Simulation summary

| compound | case | functional | remark | result |
|---|---|---|---|---|
| antiparallel bilayer of GaSe-type AlS on GaS sliding from AbbA BaaB to AbbA CbbC stacking | sites lettered from the bottom, anions in capitals, strained to a common lattice | r2SCAN+rVV10 | not checked against measurements | sliding barrier per unit cell out of AbbA BaaB stacking 13.70 meV per unit cell; sliding barrier per area (out of AbbA BaaB stacking) 1.243 meV/Å²; energy barrier for interlayer sliding away from AbbA CbbC stacking 9.95 meV per unit cell |
| WSSe bilayer sliding from AbA BcB to AbA CaC stacking, lower layer S-W-Se and upper layer Se-W-S from the bottom | under a vertical pressure of 2 GPa, sites lettered from the bottom, anions in capitals | optB86b-vdW | not checked against measurements; sensitive to the choice of valence shells | energy barrier to lateral sliding of the layers 25.73 meV per unit cell; lateral sliding barrier divided by the in-plane cell area 2.845 meV/Å^2; maximum lateral force per unit area during interlayer sliding 768 MPa |